(100) surface of Si0.5Ge0.5 with each dimer capped by OH at silicon and H at germanium, the groups alternating sides along the row, surface Ge atom (bonded to H and 2 Ge, and to Zn of the adsorbate; 1.4 Å below the adsorbate-free surface's top heavy atom) beside reacted ZnEt2 (split into C2H5Zn (on Ge and O) and C2H5 (on Si)), adsorbed at a surface density of 0.82 × 10¹⁴ per cm² by HSE06 ΔSCF on r²SCAN+rVV10 geometries (remark: its lab check passed, but had no case like this; one random arrangement of the alloy; a 3p hole stands in for the 3d one; other products may be lower) -> core-level Ge 3d5/2 binding energy (from the vacuum level of the adsorbate-free surface, calibrated to one measured line) 33.35 eV, core-level Ge 3d5/2 binding-energy shift (relative to the substrate's own line) -0.07 eV
(0001) surface of β-Si3N4 bearing 6.0 NH2 and 6.0 NH per square nanometer, band of the wag of CH2 bonded to C and N (mixed with the umbrella of CH3 bonded to C; 2 modes per cell) at the reacting site before the step N-Hf(NH2)(NEtMe)2* + NH3 → N-Hf(NH2)2(NEtMe)* + HNEtMe (earlier: Hf(NEtMe)4 binds at N-H and loses NEtMe as HNEtMe, then NH3 replaces the grafted group's NEtMe with NH2, releasing HNEtMe), in-plane cell area of 1.5 nm² by PBEsol (remark: such values missed their lab check in r2SCAN+rVV10) -> harmonic wavenumber (intensity-weighted mean) 1330 cm-1
Al8SbAs7 (F-43m), Na on Al's site, an ordered alloy, on the 16e site with 4 As neighbours at a mean 2.48 Å, in the growth that favours it most, with chemical potentials relative to the elements of -0.88 eV for Na and -0.51 eV for Al by r²SCAN with HSE06 band edges (remark: not checked against measurements) -> formation energy with Fermi level at valence band top (charge -1) 3.45 eV, formation energy with Fermi level at valence band top (charge -2) 4.29 eV, formation energy with Fermi level in mid gap 2.62 eV
Ge dangling bond back-bonded to three Ge atoms near the GeO2/Ge(001) interface (model 2), 2.3 Å into the Ge from interface 1, total charge 0, reaction: Ge• + H2 → Ge-H + H by HSE06 (remark: one path at one site in one model; not checked against measurements) -> reaction energy from separated reactants to separated products 1.40 eV
hydroxylated α-cristobalite SiO2(101) (single silanols, 4.9 OH/nm²), C atom (in C8H17CoN2; bonded to 2 N and C) of the adsorbed product of the step O-H* + Co(iPr-amd)2 → O-Co(iPr-amd)* + HiPr-amd (iPr-amd = N,N'-diisopropylacetamidinato), adsorbed at a surface density of 0.61 × 10¹⁴ per cm² by r²SCAN on r²SCAN+rVV10 geometries (remark: the product may have lower forms) -> Bader charge of C (ground state) 1.17 e
periclase (MgO), Mg vacancy neighboring a F substitutional on O, charge +2, spin 3/2, about C2v symmetry, nucleus: O with 5 Mg at 2.13 to 2.25 Å, 2.96 Å from the atom with the most spin by HSE06 (remark: HSE06, which gave the structure, may spread the hole too far) -> isotropic ¹⁷O hyperfine coupling a -15.1 MHz, axial ¹⁷O hyperfine coupling b (A∥ = a + 2b) -36.8 MHz, quadrupole coupling eQVzz/h of ¹⁷O -13.9 MHz, field-gradient asymmetry η 0.05, net spin on the atom (in its Voronoi cell) 0.754 electrons, net s spin on the atom (in its PAW sphere) 0.011 electrons
transition state for the gas-phase protolysis reaction WOClI3 + HI → WOI4 + HCl, singlet PES by ωB97X-D3(BJ) -> magnitude of the imaginary frequency 410 cm-1, total Hirshfeld charge on the first reactant's atoms -0.14 e
ZrC (Fm-3m), Co diffusing by the vacancy mechanism, on the C sublattice, in a pair with one C vacancy by optB86b-vdW on r²SCAN geometries -> magnetic moment of Co (at the transition state) 0 μB